* baddeleyite-type hafnia, S_O–Ba_Hf, charge +2, on the O site with 3 Hf at 2.04 to 2.14 Å, atom: O with 1 S at 1.65 Å, 2 Hf at 2.13 to 2.31 Å and 1 Ba at 2.57 Å, 1.6 Å from the defect: HSE06 ΔSCF on r2SCAN geometries (remark: such values missed their lab check) O 1s XPS chemical shift vs. the equivalent site in the defect-free crystal 2.31 eV, O 1s binding energy minus its site-averaged value in the defect-free lattice 2.05 eV
* bare (0001)-oriented cobalt surface, O atom (in OH; bonded to H, and to 3 Co of the surface) of the adsorbed product of the step H2O → OH* + H* (H2O dissociates at a bond to H), coverage 1.19 per nm²: r2SCAN ΔSCF on r2SCAN+rVV10 geometries (remark: not checked against measurements; the product may have lower forms) O 1s BE shift from O with 2 bonded H neighbors in H₂O vapor (WF of the adsorbate-free surface added) -3.37 eV, initial-state O 1s binding energy shift (vs. O bound to 2 H in gaseous H₂O, work function of the adsorbate-free surface added) 1.55 eV, final-state (FS) term of the O 1s CLS (ref. O bound to 2 H in H₂O gas, adsorbate-free surface WF added) -4.92 eV
* amorphous phase of In-Ga-Zn-O with 5:1:3 cation stoichiometry, O atom (neighbours Zn at 1.97 Å (which has 4 O), Zn at 2.10 Å (5 O), In at 2.10 Å (6 O), In at 2.15 Å (5 O)), defect-free, quenched sample 6: r2SCAN ΔSCF (remark: not checked against measurements; a learned potential made the glass) O 1s core-level binding energy shift relative to the O average in the defect-free film -0.06 eV
* amorphous phase of In-Ga-Zn-O with 3:1:2 cation stoichiometry, O atom (of a hydroxyl; neighbours Zn at 1.95 Å (which has 4 O), In at 2.26 Å (5 O), In at 2.47 Å (7 O); H at 0.972 Å; 0.97 Å from the defect) at interstitial H (charge -1; as a hydroxyl; nearest metals Zn at 2.6 Å, In at 2.8 Å, Ga at 2.8 Å, In at 2.8 Å and Zn at 2.9 Å): HSE06 ΔSCF on r2SCAN geometries (remark: a learned potential made the glass; it may ionize in a larger cell; metals trap two of the electrons, and in HSE06 such forms are almost never as stable as charge +1; without the cell's charged background, about 0.2 eV higher per unit of positive charge) O 1s core-level binding energy shift relative to the O average in the defect-free film 0.49 eV
* amorphous In-Ga-Zn oxide (In:Ga:Zn = 3:1:1), O atom (neighbours Ga at 1.93 Å (which has 5 O), Zn at 2.08 Å (5 O), In at 2.18 Å (6 O), In at 2.34 Å (6 O)), defect-free, quenched sample 7: LAK ΔSCF on r2SCAN geometries (remark: not checked against measurements; a learned potential made the glass) O 1s core-level binding energy shift relative to the O average in the defect-free film -0.62 eV
* HfO₂/SiO₂ bilayer on (001) silicon, O atom (bonded to 1 P at 1.63 Å and 1 Si at 1.65 Å with an angle of 153°; bonded to the added P; at the Si/SiO2 interface at the channel's lower face) at a Si dangling bond (backed by two Si and one O) with P in place of the Si (charge 0; 0.4 Å into the Si from the Si/SiO2 interface at the channel's lower face) in a stack: HSE06 ΔSCF (remark: atoms' shifts narrowly missed their lab check; one small model of the interface) O 1s binding energy shift with respect to the same atom without the defect 0.17 eV
* Si₄O₅N₂/Si(001) interface, O atom (bonded to 2 Si at 1.66 Å with an angle of 175°; 1.5 Å from the defect's centre; 2.6 Å into the amorphous Si4O5N2 from the interface) at an O vacancy with added F (charge -1; 2.1 Å into the amorphous Si4O5N2 from the interface) in a stack: HSE06 ΔSCF (remark: atoms' shifts narrowly missed their lab check; one small model of the interface) O 1s binding energy shift with respect to the same atom without the defect -0.44 eV
* Al₂O₃ on In₃GaZn₂O₈ (both amorphous), O atom (bonded to 1 H at 1.00 Å and 2 Al at 1.80 to 1.83 Å; bonded to the added H; 2.0 Å into the amorphous Al2O3 from the interface) at an O vacancy with added 2 H (charge +4; 0.3 Å into the amorphous In3GaZn2O8 from the interface) in a stack: PBEsol ΔSCF on HSE06 geometries (remark: atoms' shifts narrowly missed their lab check; one small model of the interface; includes a wider rearrangement of the stack; an unsure alignment; the passivant doesn't stay bonded at the defect; a lower structure may be missing) O 1s chemical shift from the average binding energy in the bulk-like region of the amorphous Al₂O₃ in the absence of the defect 2.16 eV, initial-state term of the O 1s XPS chemical shift, measured from the mean peak position within the amorphous Al₂O₃ layer of the model without the defect 1.82 eV, screening contribution to the O 1s binding-energy shift with respect to the average inside the a-Al₂O₃ without the defect 0.34 eV